| Compound | Symmetry | Case | Theory | Remark | Result |
|---|---|---|---|---|---|
| Ti substituted for Si at the coincidence heterointerface between (110)-oriented tetragonal MoSi2 and (0001)-oriented β-Si3N4 | - | area per solute 0.53 nm², supercell with 3:1 surface cells, rotation angle 29.9°, in-plane strains in Si3N4 of 3.1% and 2.8% | DFT-r2SCAN | not checked against measurements; an idealized interface, with no sites tried inside the Si3N4; may not be fully relaxed; the fracture surfaces are metastable; includes a transfer of charge that parted faces wouldn't have | ΔE_seg (substitutional site in bulk MoSi2 → Si3N4 fracture surface, < 0 if bound) -0.90 eV |
| cubic Y2O3 | - | yttrium-site vanadium, at the Y site with 6 O neighbors (average distance 2.28 Å), spin moment 1 μB in the +1 charge state and 2 μB in the 0 charge state | DD-r²SCAN | the host also self-traps holes; such values missed their lab check | vertical PL energy, valence band hole captured by the defect at q = 0 1.68 eV; vertical photoionization energy for hole emission from charge state +1 4.24 eV |
| amorphous In-Ga-Zn oxide (In:Ga:Zn = 3:1:1) | - | O atom (bonded to 2 In and 1 Ga at 1.87 to 2.08 Å), defect-free, quenched sample 6 | HSE06 on r²SCAN geometries | such values missed their lab check; a learned potential made the glass | nuclear quadrupole coupling constant C_Q of ¹⁷O 3.90 MHz |
| hydrolytic cleavage of the silicon–oxygen bond of the SiO2 model compound Si(OH)2F-OSi(OH)3 by H3O⁺ in aqueous acid | - | associative path, 1 extra explicit water, 1 M etchant | ωB97M-V/SMD//B3LYP-D4 | this method missed its lab check; the change with temperature is unreliable; with so few waters the barrier may be far off | Gibbs free energy of activation ΔG‡ at 80 °C for the greatest climb from the reactants or any previously reached minimum 99.4 kJ/mol; log10 of the Eyring rate constant per bond (s⁻¹) at 80 °C and 1 M etchant -1.8; Gibbs free energy of activation ΔG‡ at 160 °C for the greatest climb from the reactants or any previously reached minimum 114.7 kJ/mol; log10 of the Eyring rate constant per bond (s⁻¹) at 160 °C and 1 M etchant -0.9 |
| orthorhombic Mo2C | Pbcn, no. 60 | sulfur trapped by the carbon vacancy, S in 6-fold Mo coordination | r²SCAN+rVV10 on rescaled r²SCAN geometries | not checked against measurements; the lowest interstitial has a host atom off its site, which may take a high barrier to reach; in the undisturbed crystal it would dissolve less, bind to vacancies more strongly and perhaps move faster | interstitial S–vacancy binding energy without zero-point correction (positive = attractive) 2.04 eV; S–vacancy binding energy (relative to interstitial S, positive for attraction, with r2SCAN ZPE correction) 2.04 eV |
| Ga2O3 glass | - | reaction Ga-O + NH3 → Ga-NH2 + H-O of one molecule with one Ga-O bond, lowest value found among bonds of this type | rev-vdW-DF2 on r²SCAN+rVV10 geometries | barely checked against measurements; a learned potential made the glass; probably about 0.2 eV too low, to judge by coupled cluster on molecules; the search is unsure in glasses with a metal; the attacked bond doesn't fully break; includes a lasting rearrangement of the glass | transition state energy ETS (referenced to the free gas and pristine glass) -0.14 eV |
| α-Ga2O3 (R-3c) containing 2.6×10²¹ cm⁻³ substitutional Si on Ga sites (6.25% site fraction) | - | neutral dopants in a periodic supercell, undoped r2SCAN lattice parameters | DFT-r2SCAN | not checked against measurements | mean linear strain ε_lin if the fixed-cell constraint were released 0.083 %; stress-free strain along c 0.142 %; in-plane lattice strain (⊥ c) on relaxing the cell 0.053 %; linear lattice strain per unit dopant concentration 0.32 Å^3; calculated strain-induced band-gap shift (dopant lattice strain only) -0.027 eV |
| anatase TiO2 | - | titanium-site nickel, net magnetization 2 μB (q = +2), 1 μB (q = +1) | DD-r²SCAN | the same atoms are lower as another defect; the host also self-traps holes; such values missed their lab check | vertical photoionization energy for hole emission from charge state +2 2.02 eV |